Calculated properties

formula; symmetry; theory; DOS near E_F (about ±0.2 eV) [states/eV per atom]
ordered Ga0.75Al0.25As0.25Sb0.75; P3m1; r2SCAN; 0.027